{"formula": "4H-silicon carbide", "case": "F-As pair (F_C–As_Si), in its lowest form at each charge", "xc": "HSE06", "remark": "not checked against measurements", "E(2+/+) - E_VBM [eV]": 1.99, "d(E_T − E_V)/dp, +2/+1 level [meV/GPa]": 9, "d[E_C − ε(+2/+1)]/dP [meV/GPa]": -7}
{"formula": "BN", "sg": "F-43m", "case": "Ni on B's site", "xc": "DD-RSH-CAM", "remark": "less sure for a partly filled d or f shell; this method missed its lab check", "E(+/0) - E_VBM [eV]": 0.17, "E_CBM - E(+/0) [eV]": 6.37, "E(0/−) - E_VBM [eV]": 2.96, "E_CBM - E(0/−) [eV]": 3.58}
{"formula": "baddeleyite-type hafnium oxide", "case": "Ru substitutional on Hf (Ru_Hf), net spin 2 μB at charge +2 and 3 μB at charge +1", "xc": "HSE06", "remark": "the host itself traps this carrier about as well", "E(2+/+) - E_VBM [eV]": 0.47, "E_CBM - E(2+/+) [eV]": 5.25}
{"formula": "corundum (alumina)", "case": "Rh substitutional on Al (Rh_Al)", "xc": "r2SCAN with HSE06 band edges", "remark": "less sure for a partly filled d or f shell; the host's gap may be too narrow", "E(+/0) - E_VBM [eV]": 1.95, "E_CBM - E(+/0) [eV]": 6.16, "E(0/−) - E_VBM [eV]": 5.58, "E_CBM - E(0/−) [eV]": 2.53, "E(−/2−) - E_VBM [eV]": 6.33, "E_CBM - E(−/2−) [eV]": 1.78}
{"formula": "monoclinic gallium oxide", "case": "N-Li pair (N_O–Li_Ga), in its lowest form at each charge", "xc": "HSE06", "remark": "not checked against measurements", "E(3+/2+) - E_VBM [eV]": 1.87, "d(E_T − E_V)/dp, +3/+2 level [meV/GPa]": -27, "d[E_C − ε(+3/+2)]/dP [meV/GPa]": 73}
{"formula": "cubic strontium titanate", "case": "Cl interstitial defect (Cl_i)", "xc": "HSE06", "remark": "a lower state may be missing; the guest may have taken a host atom's site; the host's gap is unsure; this method missed its lab check", "E(+/−) - E_VBM [eV]": 1.99, "E_CBM - E(+/−) [eV]": 1.34}
{"formula": "wurtzite GaN", "sg": "P63mc", "case": "As on N's site next to interstitial H, net spin 1 μB at charge 0 and 0 μB at charge -1, in a metastable form at charge 0", "xc": "HSE06", "remark": "one charge is never the lowest (negative U)", "E(0/−) - E_VBM [eV]": 1.71, "E_CBM - E(0/−) [eV]": 1.51}
{"formula": "diamond cubic silicon", "sg": "No. 227", "case": "N on a lattice site (N_Si)", "xc": "r2SCAN with HSE06 band edges", "remark": "this method missed its lab check", "E(0/−) - E_VBM [eV]": 0.96, "E_CBM - E(0/−) [eV]": 0.18}
{"formula": "free-standing 2H-MoS2 monolayer with La at the Mo site", "xc": "r2SCAN+rVV10+SOC", "remark": "such values missed their lab check", "E(+/0) - E_VBM [eV]": -0.12, "E_CBM - E(+/0) [eV]": 1.85, "charge-state transition energy E(+1/0) on the absolute vacuum scale [eV]": -6.24, "E(0/−) - E_VBM [eV]": 0.81, "E_CBM - E(0/−) [eV]": 0.92, "charge-state transition energy E(0/-1) on the absolute vacuum scale [eV]": -5.32}
{"formula": "HfZrO4", "sg": "P-1", "case": "interstitial C, an ordered alloy", "xc": "DD-RSH-CAM", "remark": "a lower state may be missing; this method missed its lab check", "E(4+/2+) - E_VBM [eV]": 3.06, "E_CBM - E(4+/2+) [eV]": 3.46, "E(2+/0) - E_VBM [eV]": 4.39, "E_CBM - E(2+/0) [eV]": 2.13}
{"formula": "InGaZnO4", "sg": "P2/m", "case": "Re on Ga's site, with its cations ordered, net spin 1 μB at charge +3 and 2 μB at charge +2", "xc": "r²SCAN", "remark": "this method missed its lab check", "E(3+/2+) - E_VBM [eV]": 0.45, "E_CBM - E(3+/2+) [eV]": 1.34}
{"formula": "t-zirconia", "case": "Co interstitial defect (Co_i)", "xc": "HSE06", "remark": "a lower state may be missing; less sure for a partly filled d or f shell; an unsure finite-size correction; the carriers may be the host's own; a charge may not be stable; the host's gap may be too narrow; this method missed its lab check", "E(7+/6+) - E_VBM [eV]": 0.62, "E_CBM - E(7+/6+) [eV]": 5.12}
{"formula": "beta-silicon nitride", "sg": "No. 176", "case": "O substitutional on N (O_N), on the N site with 3 Si neighbours at a mean 1.73 Å, net spin 1 μB at charge 0 and 0 μB at charge -1", "xc": "r²SCAN", "remark": "one charge is never the lowest (negative U); this method missed its lab check", "E(0/−) - E_VBM [eV]": 3.20, "E_CBM - E(0/−) [eV]": 1.79}
{"formula": "Cr on Se's site in free-standing monolayer 2H-WSe2", "xc": "HSE06", "remark": "such values missed their lab check", "E(+/0) - E_VBM [eV]": 0.43, "E_CBM - E(+/0) [eV]": 1.64, "charge-state transition energy E(+1/0) on the absolute vacuum scale [eV]": -5.04, "E(0/−) - E_VBM [eV]": 1.39, "E_CBM - E(0/−) [eV]": 0.69, "charge-state transition energy E(0/-1) on the absolute vacuum scale [eV]": -4.08}
{"formula": "wurtzite aluminum nitride", "sg": "No. 186", "case": "Cr substitutional on Al (Cr_Al)", "xc": "r2SCAN with HSE06 band edges", "remark": "less sure for a partly filled d or f shell; the host's gap may be too narrow; this method missed its lab check", "E(2+/+) - E_VBM [eV]": 0.63, "E_CBM - E(2+/+) [eV]": 4.97, "E(+/0) - E_VBM [eV]": 2.87, "E_CBM - E(+/0) [eV]": 2.72, "E(0/−) - E_VBM [eV]": 3.91, "E_CBM - E(0/−) [eV]": 1.68}
{"formula": "disilicon dinitride oxide", "sg": "No. 36", "case": "As substitutional on Si (As_Si)", "xc": "r2SCAN with HSE06 band edges", "remark": "a charge may not be stable; an unsure finite-size correction; the carriers may be the host's own; the host's gap may be too narrow; this method missed its lab check", "E(3−/4−) - E_VBM [eV]": 6.51, "E_CBM - E(3−/4−) [eV]": 0.10}
{"formula": "free-standing 2H-MoSe2 monolayer with F at the Se site", "xc": "r2SCAN+rVV10", "remark": "such values missed their lab check", "E(+/0) - E_VBM [eV]": 0.77, "E_CBM - E(+/0) [eV]": 0.80, "charge-state transition energy E(+1/0) on the absolute vacuum scale [eV]": -4.81, "E(0/−) - E_VBM [eV]": 1.76, "E_CBM - E(0/−) [eV]": -0.19, "charge-state transition energy E(0/-1) on the absolute vacuum scale [eV]": -3.82}
{"formula": "cubic gallium antimonide", "case": "S substitutional on Sb (S_Sb)", "xc": "DD-RSH-CAM", "remark": "an unsure finite-size correction; not converged with the cell's size; spin-orbit coupling matters here, and is left out; this method missed its lab check", "E(+/0) - E_VBM [eV]": 0.77, "E_CBM - E(+/0) [eV]": 0.24, "lab value": "GaSb (F-43m): defect level below the conduction band 75 meV (for S, donor, below the zone-centre conduction edge; state associated with X minima, hydrostatic pressure electrical measurements)"}
{"formula": "1T-hafnium disulfide", "sg": "No. 164", "case": "Mo interstitial defect (Mo_i)", "xc": "HSE06", "remark": "a lower state may be missing; a less sure level; may be too deep; less sure for a partly filled d or f shell; this method missed its lab check", "E(2+/+) - E_VBM [eV]": 1.68, "E_CBM - E(2+/+) [eV]": 0.16}
{"formula": "diamond (carbon)", "case": "Hg on a lattice site (Hg_C), net spin 1 μB at charge -1 and 0 μB at charge -2", "xc": "r²SCAN", "remark": "this method missed its lab check", "E(−/2−) - E_VBM [eV]": 3.33, "E_CBM - E(−/2−) [eV]": 1.03}
{"formula": "rutile tin dioxide", "sg": "No. 136", "case": "Au interstitial defect (Au_i)", "xc": "HSE06", "remark": "a lower state may be missing; spin-orbit coupling matters here, and is left out; less sure for a partly filled d or f shell; a charge may not be stable; the carriers may be the host's own; the host's gap may be too narrow; this method missed its lab check", "E(4+/3+) - E_VBM [eV]": 0.03, "E_CBM - E(4+/3+) [eV]": 2.84}
{"formula": "free-standing 2H-WS2 monolayer with an Mn interstitial inside the layer", "xc": "r2SCAN+rVV10+SOC", "remark": "the same atoms are lower as another defect; such values missed their lab check", "E(−/2−) - E_VBM [eV]": 2.32, "E_CBM - E(−/2−) [eV]": -0.61, "charge-state transition energy E(-1/-2) on the absolute vacuum scale [eV]": -3.40}
{"formula": "substitutional Re on the Zr site in freestanding 1T-ZrSe2 monolayer", "xc": "r2SCAN+rVV10", "remark": "such values missed their lab check", "E(0/−) - E_VBM [eV]": 0.85, "E_CBM - E(0/−) [eV]": 0.00, "charge-state transition energy E(0/-1) on the absolute vacuum scale [eV]": -5.14, "E(−/2−) - E_VBM [eV]": 1.17, "E_CBM - E(−/2−) [eV]": -0.33, "charge-state transition energy E(-1/-2) on the absolute vacuum scale [eV]": -4.81}
{"formula": "tungsten trioxide", "sg": "No. 14", "case": "Mg substitutional on W (Mg_W)", "xc": "r2SCAN with HSE06 band edges", "remark": "a charge may not be stable; the carriers may be the host's own; the host's gap is unsure; the carriers probably lie mostly on the host's atoms", "E(2+/+) - E_VBM [eV]": 0.21, "E_CBM - E(2+/+) [eV]": 2.89}